Calculated properties

Task: estimate the HSE06-D3(BJ)//r2SCAN+rVV10 result for the reaction O-Hf(OiPr)3* + H2O → O-Hf(OH)(OiPr)2* + iPrOH (co-reactant's ligand exchange; following O-H* + Hf(OiPr)4 → O-Hf(OiPr)3* + iPrOH; the grafted Hf is bonded to one O and one OH of the surface) on α-cristobalite SiO2(101) with 4.9 single silanols per nm² (1.63 nm² cell) (remark: r2SCAN+rVV10 missed its lab check on barriers; the reference surface relaxed to a lower form).
Answer: energy barrier measured from the adsorbed state 0.45 eV, ETS relative to separated reactants -0.31 eV, Ea,rev (from adsorbed products) 0.29 eV and energetic span of the reaction path, desorption included (largest rise from any state to a later one) 0.93 eV

Q: What does RPBE on rescaled rev-vdW-DF2 geometries give for carbon incorporated at one Si lattice site 1.5 Å beneath the IrSi(011) surface (Si-terminated) (lattice constants ordered b < a < c) (remark: the same calculation in rev-vdW-DF2 missed its lab check on pure metals)?
A: The ΔEf(C_Si) vs. CH₄(g) − 2 H₂(g) and solid Si is 4.96 eV and the E_segr from a like site at 4.5 Å depth to this site (negative if exothermic) is -0.39 eV.

Q: What does r2SCAN give for missing O atom with H added, near the boundary of amorphous HfO₂ on amorphous InGaZnO₄ (at a depth of 0.0 Å in amorphous HfO₂ from interface 1) (remark: one site in one model; one charge is only metastable; the glass itself may hold the carrier; the passivant doesn't stay bonded at the defect; includes a wider rearrangement of the stack; its depth differs with its charge; the same calculation in HSE06 missed its lab check)?
A: The ε(+3/+1) − E_VBM, a-InGaZnO₄ is 2.00 eV.

Task: estimate the HSE06 (partly with r2SCAN force constants) + T-matrix and Boltzmann transport result for a Cu-for-In substitution (CuIn) in zinc-blende InP (F4̄3m) (-2 charge state, excluding phonon scattering by free carriers) (remark: the same calculation in r2SCAN missed its lab check on dopants that give free carriers; the defect's scattering is probably a little low; the change in the bonds probably reaches beyond the atoms calculated).
Answer: critical defect density nc for a 10% loss of lattice thermal conductivity (LTC) at 300 K 1.4e+19 cm⁻³ and critical defect density nc for a 50% loss of lattice thermal conductivity (LTC) at 300 K 2.1e+20 cm⁻³

Q: What does PBEsol on rescaled r2SCAN geometries (VASP) give for As on Ga's site at the coherent twin boundary on (111) in GaAs (F-43m) (a rotation twin, charge 0) (remark: not checked against measurements)?
A: The ΔE_seg (site adjacent to the fault plane, nearest position, negative = segregation favored) is -0.057 eV and the segregation energy at the lowest-energy site near the fault (negative = bound) is -0.121 eV.

Task: estimate the r2SCAN result for an O atom (bonded to 2 In, 1 Ga and 1 Zn; 2.38 Å from the defect) at an O vacancy holding one H (charge +1; as H on metal; the missing O was bonded to 1 In, 1 Ga and 1 Zn; nearest metals Ga at 1.6 Å, Zn at 2.0 Å, In at 2.4 Å, Zn at 3.5 Å and Zn at 3.7 Å) in amorphous In-Ga-Zn oxide (In:Ga:Zn = 2:1:2) (remark: not checked against measurements; a learned potential made the glass; without the cell's charged background, about 0.2 eV higher per unit of positive charge; with the core hole its sign may differ).
Answer: initial-state contribution to the O 1s binding energy shift from the average over O atoms in the defect-free film 0.65 eV and O 1s BE shift (initial state only, same atom, defective minus pristine) 0.51 eV

Task: estimate the RPBE//rev-vdW-DF2 result for the reaction CH2C(CH)N* → CHC(CH)N* + H* on Mo(111) (remark: not checked against measurements).
Answer: reaction energy with each species adsorbed separately -0.18 eV

Q: What does r2SCAN-D4//ωB97X-D3(BJ) give for the gas-phase ion-pair formation e⁻ + Ga(MeCp)Me → GaMe⁺ + MeCp⁻ + e⁻ (remark: not checked against measurements)?
A: The thermodynamic threshold (T = 0 K) is 7.49 eV.

Task: estimate the ωB97X-D3(BJ) result for the homogeneous gas-phase protolytic reaction between ScCl₃ and HI producing ScCl₂I and HCl.
Answer: distance between the Sc and Cl atoms of the reacting bond in the first reactant 2.27 Å, Mayer bond order of the reacting Sc-Cl bond in the first reactant 1.09, Hirshfeld atomic charge on scandium in reactant 1 0.70 e, separation between the H and I atoms of the second reactant's reacting bond 1.61 Å and H–I Mayer bond order in the second reactant (reacting bond) 0.99

Task: estimate the r2SCAN+rVV10 result for Mo(C6H6)2 adsorbed on clean (110) surface of tungsten (surface cell area 1.13 nm²) (remark: a structure isn't fully relaxed; crowded by its periodic images; the adsorbed molecule has a nearly broken bond).
Answer: molecular ΔE_ads (negative for binding) -5.24 eV

Q: What does RPBE give for As substituting for Si at the coincidence interface of C54 TiSi2(001) with Si-terminated 3C-SiC(111) (one solute atom per 0.59 nm², matched at 3:7 surface cells, rotated by 10.7°, SiC strained by 1.6% and 1%, with a the shortest axis and c the longest) (remark: the same calculation in r2SCAN missed its lab check; an idealized interface, with no sites tried inside the SiC; includes a transfer of charge that parted faces wouldn't have)?
A: The Δ(2γ_int) per solute atom in the Rice-Wang model, solute on the SiC fracture surface (negative = embrittling) is -0.74 eV.

Q: What does rev-vdW-DF2 give for a vacancy–adatom pair (V_W with an adjacent H adatom) in isolated single-layer 2H-WS₂ (remark: not checked against measurements)?
A: The formation energy when neutral (from H2 gas and bcc W) is 6.11 eV.

Task: estimate the scalar-relativistic r2SCAN result for an isolated pair of neutral Fe and Pt atoms (lowest electronic state found).
Answer: splitting between the two lowest-energy electron configurations found (R = 0.4 Å) 0.45 eV, splitting between the two lowest-energy electron configurations found (R = 0.45 Å) 0.13 eV, splitting between the two lowest-energy electron configurations found (R = 0.5 Å) 0.16 eV, splitting between the two lowest-energy electron configurations found (R = 0.6 Å) 0.38 eV, splitting between the two lowest-energy electron configurations found (R = 0.7 Å) 0.99 eV and splitting between the two lowest-energy electron configurations found (R = 0.8 Å) 0.89 eV

Q: What does HISS give for the Cl-for-O substitution in amorphous Ga-Zn oxide with 2 Ga to every 1 Zn (O site, first shell in the undefected cell: 2 Ga at 1.85, 2.03 Å + 2 Zn at 2.12, 2.15 Å) (remark: a learned potential made the glass; not checked against measurements; one site in one model)?
A: The E_CBM - E(+1/-1) is -0.02 eV.

Q: What does r2SCAN+rVV10 give for an unsupported 2-cation-layer Hf₀.₅Zr₀.₅O₂ (211) slab cleaved from the antipolar Pbca phase (Miller indices referred to a 10.0 × 5.2 × 5.1 Å cell, alternating Hf and Zr planes, clean surface) (remark: not checked against measurements; it may have no barrier to the lower form; only metastable)?
A: The σ_surf along the 7.29 Å cell vector (tension-positive convention) is 3.89 N/m, the surface stress perpendicular to the 7.29 Å cell edge (tensile positive) is 3.73 N/m and the magnitude of the surface shear stress along the 7.29 Å cell edge is 0.22 N/m.

Task: estimate the HSE06 on r2SCAN geometries result for an In atom (bonded to 4 O; 3.79 Å from the defect) at interstitial H (charge -1; as a hydroxyl; nearest metals In at 2.6 Å, In at 2.6 Å, In at 3.2 Å, Ga at 3.3 Å and Zn at 3.7 Å) in amorphous mixed oxide of indium, gallium and zinc in the atomic proportions 3:1:1 (remark: such values missed their lab check, which had only other elements; a learned potential made the glass; metals trap two of the electrons, and in HSE06 such forms are almost never as stable as charge +1).
Answer: indium-115 quadrupolar coupling C_Q 212 MHz

Q: What does r2SCAN+rVV10 give for wurtzite GaN with Li on 2.08% of the cation sites and Hf on 4.17% of the cation sites (stress-free, one quasi-random Ga45Hf2LiN48 cell) (remark: not checked against measurements)?
A: The basal-plane static dielectric constant at fixed strain is 9.79 and the static dielectric constant parallel to c at constant strain, ε∥^S is 11.03.

Task: estimate the HSE06 on r2SCAN geometries result for an O atom (bonded to 2 Ga and 1 Zn; 3.35 Å from the defect) at interstitial H (charge -1; as a hydroxyl; nearest metals Ga at 2.3 Å, Zn at 2.3 Å, In at 2.6 Å, Ga at 2.8 Å and Ga at 3.0 Å) in amorphous mixed oxide of indium, gallium and zinc in the atomic proportions 1:2:1 (remark: such values missed their lab check; a learned potential made the glass; it may ionize in a larger cell; metals trap two of the electrons, and in HSE06 such forms are almost never as stable as charge +1).
Answer: ¹⁷O quadrupole coupling constant (C_Q) 4.40 MHz

Task: estimate the PBEsol on r2SCAN geometries result for Al migration by the interstitial mechanism in MoP (P-6m2) (remark: not checked against measurements).
Answer: migration barrier within the (001) plane 1.13 eV, Em (3D) 1.29 eV and formation energy of the highest transition state for Al migration, referenced to bulk Al 5.89 eV

Task: estimate the r2SCAN on HSE06 geometries result for As on Si's site next to N on C's site in 4H-SiC (P63mc) (4H polytype, charge +1, spin 1/2, on the hexagonal site of C and the quasi-cubic site of Si, about Cs symmetry, nucleus: C with 4 Si at 1.88 to 1.89 Å, 4.69 Å from the atom with the most spin) (remark: in a test radical the isotropic part was over 25% off the all-electron value).
Answer: ¹³C Fermi contact term a 15.8 MHz and axial component b of the carbon-13 hyperfine tensor (A∥ = a + 2b) 1.73 MHz

Q: What does r2SCAN+rVV10 give for an I atom (bonded to Si of the surface; one of 2 alike) of reacted SiI4 (split into I2Si (on Si) and 2 × I (on Si)) on bare Si(100), with buckled dimers (p(2×2)) (coverage 0.85 per nm²) (remark: other products may be lower)?
A: The iodine–silicon bond distance to the surface is 2.51 Å and the height above the topmost non-hydrogen atom of the adsorbate-free surface is 1.9 Å.

Task: estimate the r2SCAN result for a S-for-O substitution (SO) in baddeleyite (ZrO₂) (O site with Zr coordination number 3 and average bond distance 2.09 Å, supercell moment 1 μB for charge +5, 0 μB for charge +4, metastable atomic arrangement for charge +4) (remark: it has rearranged away from the named sites; one charge is never the lowest (negative U); an unsure charge correction; one charge would lose its carrier to a band; the host also self-traps holes; such energies were too low in their lab check).
Answer: vertical optical transition energy for hole ionization at q = +5 1.01 eV

Task: estimate the scalar-relativistic Hartree-Fock result for the Co–Pd pair (neutral atoms, isolated) (lowest electronic state found, relative to the separated-atom limit) (remark: not checked against measurements).
Answer: interaction potential at an internuclear distance of 1.3 Å 34.47 eV, interaction potential at an internuclear distance of 1.4 Å 23.14 eV, interaction potential at an internuclear distance of 1.5 Å 15.16 eV, interaction potential at an internuclear distance of 1.6 Å 9.755 eV, interaction potential at an internuclear distance of 1.8 Å 3.631 eV and interaction potential at an internuclear distance of 2 Å 1.024 eV

Task: estimate the transition-state theory with Eckart tunneling on r2SCAN-D4//ωB97X-D3(BJ) result for the formation of PtH(CH₃)₂(OH) from Pt(CH₃)₂ and H₂O by gas-phase oxidative addition (remark: the same calculation in ωB97M-V missed its lab check on rates; may be far slower at low pressure).
Answer: log₁₀ of the rate coefficient in cm³ molecule⁻¹ s⁻¹ at 100 °C in the high-pressure limit -20.1, log₁₀ of the rate coefficient in cm³ molecule⁻¹ s⁻¹ at 200 °C in the high-pressure limit -18.6, log₁₀ of the rate coefficient in cm³ molecule⁻¹ s⁻¹ at 300 °C in the high-pressure limit -17.5 and log₁₀ of the rate coefficient in cm³ molecule⁻¹ s⁻¹ at 400 °C in the high-pressure limit -16.8

Q: What does r2SCAN give for an In atom (bonded to 6 O; 3.51 Å from the defect) at an O vacancy (charge +2; the missing O was bonded to 2 Ga and 1 Zn; nearest metals Ga at 2.3 Å, Zn at 2.6 Å, Ga at 3.0 Å, Ga at 3.4 Å and Zn at 3.4 Å) in amorphous InGaZnO₄ (remark: such values missed their lab check, which had only other elements; a learned potential made the glass)?
A: The indium-115 quadrupolar coupling C_Q is 188 MHz and the electric field gradient asymmetry parameter is 0.56.

Task: estimate the optB88-vdW//rev-vdW-DF2 result for the (111) surface of Rh2Si (Pnma) (outer planes as cut: Si/Rh/Rh/Si at depths of 0.0/0.1/0.3/0.4 Å, axes: 5.5 × 3.9 × 7.4 Å) (remark: not checked against measurements).
Answer: work function Φ 4.89 eV

Task: estimate the DD-r2SCAN result for Pd on Hf's site in monoclinic HfO2 (P21/c) (net spin 1 μB at charge +1 and 0 μB at charge 0) (remark: the host itself traps this carrier about as well).
Answer: E(+1/0) - E_VBM 1.00 eV and E_CBM - E(+1/0) 5.58 eV

Task: estimate the r2SCAN + a Boltzmann size-effect model result for Ir2P (Fm-3m) ((001) top surface, current along [110], single crystal with fully diffuse surfaces) (remark: not checked against measurements; its bulk resistivity comes from a calculation that missed its lab check; the lattice has imaginary phonons at 295 K in one or more functionals).
Answer: 295 K resistivity of a square nanowire, 5 nm × 5 nm cross-section 23.5 uOhm cm, 295 K resistivity of a square nanowire, 10 nm × 10 nm cross-section 13.6 uOhm cm and 295 K resistivity of a square nanowire, 20 nm × 20 nm cross-section 8.55 uOhm cm

Task: estimate the ωB97X-D3(BJ) result for the SiHCl₃ + SiH₂I₂ → SiHCl₂I + SiH₂ClI ligand-exchange transition state in the gas phase (S = 0 pathway).
Answer: forming Si–Cl bond length 2.42 Å and MBO of the forming Si–Cl bond 0.59

Task: estimate the PBE0-D3(BJ)//ωB97X-D3(BJ) result for the gas-phase dissociation Y(vinyl)Cl2 → YCl2 + C2H3 (remark: not checked against measurements).
Answer: bond strength (BDE, 0 K) 3.40 eV

Q: What does r2SCAN give for an O atom (bonded to 2 In and 1 Zn; to 3 In and 1 Zn without the defect; 1.61 Å from the defect) at an O vacancy holding two H (charge +2; as one H on metal and a hydroxyl; the missing O was bonded to 2 In, 1 Ga and 1 Zn; nearest metals In at 1.6 Å, Ga at 2.4 Å, In at 2.5 Å, Zn at 2.8 Å and In at 3.7 Å) in amorphous mixed oxide of indium, gallium and zinc in the atomic proportions 4:1:1 (remark: such values missed their lab check; a learned potential made the glass)?
A: The ¹⁷O quadrupole coupling constant (C_Q) is -2.16 MHz and the electric field gradient asymmetry parameter is 0.48.

Task: estimate the TASK result for hydrogen interstitial near the heterointerface of an amorphous HfO₂ film on amorphous In₂O₃ (d = 3.0 Å from interface 2 into a-HfO₂, bonding: 1 O (q = +1), 3 Hf (q = -1)) (remark: one site in one model; shallow levels aren't counted).
Answer: most stable charge state over the full EF range of the a-In₂O₃ bandgap 1 e